Calculated properties

Lu3O4Cl (space group P4/mmm, #123)
functional: DFT-r2SCAN
E_f: -3.43 eV atom⁻¹

NaYSe2 (space group C2/m)
functional: DFT-r2SCAN
mean atomic volume: 25.1 Å³ per atom

NbBr5 (space group P6_3/mmc, #194)
functional: HSE06+D3
calculated band gap: 2.87 eV
lab value: NbBr5 (phase not stated): band gap 2.0 eV

KAuTe (space group Pmma, #51)
functional: rev-vdW-DF2
ΔE vs. competing phases: 31 meV atom⁻¹

FeCoB (space group P4/mbm)
functional: DFT-r2SCAN
maximum on-site magnetic moment: 2.47 μB
spontaneous magnetization: 1.64 T
absolute DOS spin polarization at E_F: 70 %

Na2PbSiO5 (space group P4/nmm)
functional: DFT-r2SCAN
density: 5.15 g/cm3
ΔE vs. competing phases: 6 meV atom⁻¹
cohesive energy per atom: 4.67 eV atom⁻¹

YCrSbO6 (space group C2)
functional: r2SCAN+U
magnetic moment per atom: 0.22 μB per atom

NaSnF3 (space group P6_3mc, #186)
functional: DFT-r2SCAN
magnetic moment per atom: 0.00 μB per atom

Li2Ag2SiSe4 (space group Ccce)
functional: DFT-r2SCAN
calculated band gap: 2.33 eV

cubic CoO (space group Fm-3m, #225), element: Co
functional: r2SCAN+U+V
mean Hubbard parameter U from r2SCAN linear-response calculations: 6.28 eV
average intersite interaction V with the ligands from r2SCAN linear-response theory: 0.64 eV

Zr6InPb (space group Fm-3m)
functional: DFT-r2SCAN
density: 8.02 g/cm3
ΔE vs. competing phases: 15 meV atom⁻¹
cohesive energy per atom: 5.18 eV atom⁻¹
electronic DOS g(E_F): 0.70 per eV per atom

Ag2ZnHfTe4 (space group P-42m, #111)
functional: DFT-HSE06
calculated band gap: 2.20 eV

K2HfS3 (space group Cmc2_1, #36)
functional: G0W0@r2SCAN, before the exciton
calculated fundamental gap from G0W0 without electron–hole interaction: 3.84 eV

NiAuGa2 (space group P-3m1)
functional: DFT-r2SCAN
magnetic moment per atom: 0.00 μB per atom

BaAg2SiSe4 (space group I-42m, #121)
functional: HSEsol
E_f: -0.93 eV atom⁻¹

AcAuSn (space group P63mc)
functional: r2SCAN+rVV10
density: 10.53 g/cm3
cohesive energy per atom: 4.64 eV atom⁻¹
electronic DOS g(E_F): 0.211 per eV per atom